DFT results

α-Ge, silver substitutional, experimental lattice constants, q = -3 by DFT-r2SCAN (remark: such values missed their lab check; one k-point can split like atoms by about 0.3 eV) → initial-state Ge 2p binding-energy shift from the perfect crystal (mean over 3 atoms 2.4 Å from the defect's centre, the lower in value of 2 sorts there) -1.41 eV, initial-state Ge 2p binding-energy shift from the perfect crystal (one atom 2.4 Å from the defect's centre, the higher in value of 2 sorts there) -1.32 eV, initial-state Ge 2p binding-energy shift from the perfect crystal (mean over 11 atoms 4.0 Å from the defect's centre) -0.71 eV
bare TiN(100) slab, reaction Ru(EtCp)(dmpd) → Ru(dmpd)* + EtCp* (Ru(EtCp)(dmpd) = (2,4-dimethylpentadienyl)(ethylcyclopentadienyl)ruthenium) at a full inhibitor layer of trimethoxy(propyl)silane (bound by Si(nPr)(OMe)3 → SiC5H13O2* + CH3O*; 1.7 per nm²), supercell area of 1.78 nm² by r2SCAN+rVV10 (remark: not checked against measurements; from a constrained structure, not a true saddle) → transition-state energy (relative to the separated reactants) 2.61 eV, shift of the transition-state energy by the inhibitor (inhibited less uninhibited surface, each at its best site) 2.34 eV
monoclinic HfO2 in P21/c by DFT-PBEsol → distance from Hf to O (the nearest O) 2.03 Å, stretching force constant between Hf and O (the nearest O) 7.2 eV/Å², distance from Hf to O (the 2nd nearest O) 2.04 Å, stretching force constant between Hf and O (the 2nd nearest O) 6.7 eV/Å², distance from Hf to O (the 3rd to 4th nearest O) 2.13 Å, stretching force constant between Hf and O (the 3rd to 4th nearest O) 4.1 eV/Å²
the aqueous cleavage of the Si-O bond of Si(OSiH3)2Cl-OSiH3 (a cluster model of SiO2) by HF with H3O⁺, 3 further explicit waters, etchant at 1 mol/L, its parts already together, associative path by ωB97M-V/SMD//B3LYP-D4 (remark: this method missed its lab check; in ωB97M-V/SMD it lies below a neighboring minimum, so is no barrier from that side) → Gibbs energy of the second transition state relative to the separated reactants (H transfer, 25 °C) 49.9 kJ/mol, Gibbs energy of the third transition state relative to the separated reactants (Si-O breaks, 25 °C) 47.4 kJ/mol
intermetallic Sc2Ni2Sn in P4/mbm, after r2SCAN structural relaxation by r2SCAN+SOC → mean Fermi velocity 4.70 ×10⁵ m/s
gaseous RhBr2, name: rhodium dibromide by binary-encounter-Bethe (BEB) theory on Hartree-Fock orbitals with an ωB97M-V threshold (remark: not checked against measurements; Hartree-Fock's electronic state may differ from DFT's) → electron-impact ionization rate coefficient (Maxwellian electrons, kT = 2 eV) 3.8e-16 m³/s, electron-impact ionization rate coefficient (Maxwellian electrons, kT = 3 eV) 3.2e-15 m³/s, electron-impact ionization rate coefficient (Maxwellian electrons, kT = 5 eV) 2e-14 m³/s, electron-impact ionization rate coefficient (Maxwellian electrons, kT = 10 eV) 9.6e-14 m³/s
low quartz (SiO2), defect pair of a silicon monovacancy and lithium in an interstitial position, charge -2, spin 1/2, about C1 symmetry, nucleus: Li with 4 O at 1.79 to 1.89 Å, part of the defect, 1.89 Å from the atom with the most spin by DD-PBE0 on HSE06 geometries (remark: HSE06, which gave the structure, may spread the hole too far) → isotropic ⁷Li hyperfine coupling a -5.38 MHz, axial ⁷Li hyperfine coupling b (A∥ = a + 2b) 2.65 MHz, quadrupole coupling eQVzz/h of ⁷Li -0.26 MHz, net spin on the atom (in its Voronoi cell) -0.006 electrons
WF6 adsorption complex on clean Pt(111), molecular adsorption, coverage 0.94 nm⁻² by r2SCAN+rVV10 (remark: the program warned about an electronic state) → shortest nonbonded distance from adsorbate F to surface Pt 2.92 Å, largest change in W-F bond length on adsorption 0.010 Å
initially clean Cu(111) after adsorption of 18.2 S atoms per nm², removal of one surface atom as Cu(g), cell area 0.66 nm² by r2SCAN+rVV10 (remark: not checked against measurements; a rebuilt layer, which a real surface needn't reach; an upper bound) → removal energy (at the easiest site found, with any ligands taken from the surface) 4.58 eV
In2O3 in the amorphous phase, O atom (bonded to 4 In; 3.91 Å from the defect) at interstitial H (charge -1; as a hydroxyl; nearest metals In at 2.6 Å, In at 2.7 Å, In at 2.8 Å, In at 2.8 Å and In at 3.1 Å) by DFT-r2SCAN (remark: not checked against measurements; a learned potential made the glass; it may ionize in a larger cell; metals trap two of the electrons, and in HSE06 such forms are almost never as stable as charge +1; includes a lasting rearrangement of the glass; without the cell's charged background, about 0.2 eV higher per unit of positive charge; with the core hole its sign may differ) → initial-state O 1s binding-energy shift (relative to its element's mean in the defect-free film) -0.15 eV, initial-state O 1s binding-energy shift (relative to the same atom without the defect) 0.10 eV
the aqueous reaction NH2OH + Hf(OH)3(OHf(OH)3) → Hf(OH)3(ONH2) + Hf(OH)4, undissociated molecules at 1 mol/L in pure water, no explicit solvent by r2SCAN-D4/SMD//B3LYP-D4 (remark: checked against only a few measurements) → Gibbs energy of reaction at 25 °C -13.6 kJ/mol
InGaZnO4 in the amorphous phase, O atom (of a hydroxyl; neighbours Ga at 1.89 Å (which has 4 O), In at 2.25 Å (6 O); H at 0.984 Å; 0.98 Å from the defect) at interstitial H (charge -1; as a hydroxyl; nearest metals Ga at 2.5 Å, In at 2.7 Å, In at 2.9 Å, In at 2.9 Å and Zn at 3.0 Å) by LAK on r2SCAN geometries (remark: such values missed their lab check; a learned potential made the glass; it may ionize in a larger cell; metals trap two of the electrons, and in HSE06 such forms are almost never as stable as charge +1; includes a lasting rearrangement of the glass) → quadrupole coupling C_Q of ¹⁷O -6.19 MHz, field-gradient asymmetry η 0.68
cyclic surface species cyclo[CH(SiH)CHCHCHCH] on the mixed cobalt/silicon-terminated CoSi2(110) face by optB88-vdW//rev-vdW-DF2 (remark: the same calculation in rev-vdW-DF2 missed its lab check) → formation energy (against SiH4(g), CH4(g) and H2(g)) 4.64 eV
B4 ZnO, nitrogen substitutional on oxygen, q = -1, without phonon-carrier scattering, orientational average by r2SCAN + T-matrix and Boltzmann transport (remark: this method missed its lab check on dopants that give free carriers; the defect's scattering is probably a little low) → threshold defect concentration (lowering the lattice thermal conductivity at 300 K by 10%) 1.9e+20 cm⁻³
pristine W(110), reaction Hf(NMe2)4 → Hf(NMe2)3* + NMe2* (Hf(NMe2)4 = tetrakis(dimethylamido)hafnium) at a full inhibitor layer of bis(dimethylamino)dimethylsilane (bound by SiMe2(NMe2)2 → SiC4H12N* + C2H6N*; 1.3 per nm²), 1.48 nm² supercell, gas pressure 10 Pa by transition-state theory on r2SCAN+rVV10 (remark: not checked against measurements; an unconfirmed saddle; the inhibitors move aside, over an unknown barrier; the product can fall back, so it assumes a further step that takes 1 s; with estimated vibrations) → log10 of the net rate per site in s⁻¹, ignoring competing reactions (150 °C) -29.6, log10 of the net rate per site in s⁻¹, ignoring competing reactions (250 °C) -27.7, log10 of the net rate per site in s⁻¹, ignoring competing reactions (350 °C) -26.4
amorphous multicomponent oxide with In, Ga and Zn cations in a mole ratio of 3:1:1, O atom (bonded to 2 In and 2 Zn; 2.59 Å from the defect) at an O vacancy holding one H (charge +1; as H on metal; the missing O was bonded to 2 In and 1 Zn; nearest metals In at 1.8 Å, Zn at 1.9 Å, In at 2.1 Å, In at 3.3 Å and Zn at 3.4 Å) by LAK on r2SCAN geometries (remark: such values missed their lab check; a learned potential made the glass; includes a lasting rearrangement of the glass; the sign means little, as η is near 1) → quadrupole coupling C_Q of ¹⁷O -2.23 MHz